Relaxed structures from a DFT study of the recoil ejection of Hf from the surface of hydroxylated monoclinic HfO2(-111), with 2.3 terminal OH and 2.3 bridging OH per nm², then modified (OH replaced by F: 4.6 per nm²)

They can include metastable forms, forms that only their symmetry keeps from distorting, and reference structures, such as a clean host or a free molecule. Many lattices were held, and may come from another functional. Learned potentials proposed many of the starting structures, and made any amorphous part.

A slab (6 F, 6 H, 36 Hf and 72 O atoms), relaxed in r2SCAN with the first 45 atoms held:
120
Lattice="11.8704 0 0 -4.9449 11.0328 0 0 0 24.3" pbc="T T F"
H 5.751 0.775 2.004
H 0.148 4.439 2
H 6.411 8.122 2.001
O 6.536 0.742 2.556
O 0.933 4.409 2.553
O 7.196 8.091 2.554
H 7.313 2.317 2.789
H 1.708 5.995 2.787
H -3.897 9.674 2.787
O 7.827 3.063 3.194
O 2.221 6.74 3.193
O -3.384 10.418 3.194
O 10.59 0.437 3.717
O 4.985 4.115 3.717
O -0.62 7.793 3.717
O 4.18 0.523 3.891
O -1.425 4.201 3.891
O 4.84 7.878 3.891
O 1.743 1.992 4.309
Hf 9.5 2.307 4.263
O 8.008 5.67 4.308
Hf 3.895 5.984 4.263
O 2.403 9.348 4.307
Hf -1.71 9.662 4.263
Hf 6.26 0.164 4.485
O 8.253 0.694 4.528
Hf 3.756 2.563 4.468
Hf 0.655 3.841 4.484
O 2.648 4.372 4.528
Hf -1.849 6.241 4.467
Hf 6.92 7.519 4.484
O -2.957 8.05 4.527
Hf 4.416 9.918 4.467
Hf 0.508 0.409 4.787
Hf 6.774 4.087 4.787
Hf 1.168 7.764 4.787
O 5.817 2.115 5.188
O 0.213 5.793 5.187
O 6.478 9.47 5.187
O -0.555 2.245 5.378
O 5.71 5.923 5.378
O 0.105 9.6 5.378
O 8.502 3.201 5.729
O 2.897 6.879 5.728
O -2.708 10.556 5.728
O 3.719 2.809 6.429
O -1.886 6.487 6.429
O 4.379 10.164 6.429
O 6.628 0.17 6.809
O 1.023 3.848 6.809
O 7.289 7.525 6.809
O 0.206 0.311 6.95
O 0.867 7.667 6.95
O 6.472 3.989 6.95
Hf 5.498 1.983 7.28
Hf -0.107 5.661 7.28
Hf 6.158 9.338 7.28
O 4.213 0.412 7.486
O -1.392 4.09 7.486
O 4.873 7.768 7.486
Hf -0.28 2.31 7.579
Hf 5.986 5.987 7.579
Hf 0.38 9.665 7.579
Hf 8.521 3.521 7.738
Hf 2.916 7.199 7.738
Hf -2.689 10.877 7.738
O 9.643 1.678 7.753
O 4.038 5.356 7.753
O -1.567 9.034 7.753
Hf 8.366 0.116 7.997
Hf 2.761 3.794 7.997
Hf -2.844 7.471 7.997
O 1.749 1.819 8.351
O 8.015 5.496 8.351
O 2.41 9.174 8.351
O 7.247 1.972 8.537
O 1.642 5.65 8.537
O -3.963 9.327 8.537
O 4.49 2.848 8.85
O -1.115 6.525 8.849
O 5.151 10.203 8.85
O -0.223 2.801 9.594
O 6.043 6.478 9.594
O 0.437 10.156 9.594
O 8.928 3.586 9.826
O 3.323 7.263 9.826
O -2.283 10.941 9.826
O 8.036 0.035 10.095
O 2.431 3.713 10.095
O -3.174 7.39 10.095
O 0.229 0.163 10.547
Hf 1.511 1.729 10.465
O 6.494 3.841 10.547
Hf 7.776 5.406 10.465
O 0.889 7.519 10.547
Hf 2.171 9.084 10.465
Hf 7.658 2.044 10.721
Hf 2.053 5.721 10.72
Hf -3.552 9.399 10.72
Hf 4.545 3.23 10.78
Hf -1.06 6.908 10.78
Hf 5.205 10.585 10.78
Hf -1.32 3.486 11.124
Hf 4.946 7.164 11.124
Hf -0.66 10.841 11.124
O 5.766 1.471 11.22
O 0.161 5.149 11.22
O 6.426 8.826 11.22
O 9.741 1.511 11.277
O 4.136 5.189 11.277
O -1.469 8.866 11.277
O 3.308 1.702 11.471
O -2.297 5.379 11.471
O 3.968 9.057 11.471
F 0.376 2.546 12.051
F 6.642 6.224 12.051
F 1.036 9.902 12.051
F 8.295 3.174 12.313
F 2.69 6.852 12.313
F -2.914 10.529 12.313
